First-principles data

[DFT (PBEsol)] Ra2TeF2 [I4/mmm], Sb substituting for Te, 1 in 5 (remark: doubtful: the cell's symmetry or starting geometry may have kept it from a lower structure): calculated E_gap (HOMO-LUMO) = 0.000 eV
[DFT (PBEsol)] cubic TiS2, selenium atom occupying a sulfur lattice site (Se(S)), 3.12% Se: calculated E_gap (HOMO-LUMO) = 0.000 eV
[DD-r2SCANH] LiNbO3-type TiNiO3, nitrogen atom occupying an oxygen lattice site (N(O)), 1 in 24 (remark: not the ground state): calculated E_gap (HOMO-LUMO) = 1.446 eV, total spin moment per cell = 15 μB, maximum spin magnetic moment on a single atom = 1.710 μB
[MS1] rhombohedral Hg2CdMgTe4 [R3m], aluminum atom occupying a cadmium lattice site (Al(Cd)), 1 in 4: calculated E_gap (HOMO-LUMO) = 0.000 eV
[DFT (PBEsol)] rhombohedral Al4Ga3P2As5 [R3m], neutral arsenic antisite on the gallium site (As(Ga)) (site 3 of 3), 56-atom cell: calculated E_gap (HOMO-LUMO) = 0.016 eV
[HSE06 hybrid DFT] tetragonal Zn2ZrHf [P4/mmm], sodium atom occupying a zirconium lattice site (Na(Zr)), 1 in 8: calculated E_gap (HOMO-LUMO) = 0.000 eV
[PBEsol+D3] Al3NP2 [P63mc]: calculated E_gap (HOMO-LUMO) = 0.053 eV
[HSE06 hybrid DFT] triclinic BiHg5Te6 [P1], close pair: calculated E_gap (HOMO-LUMO) = 0.000 eV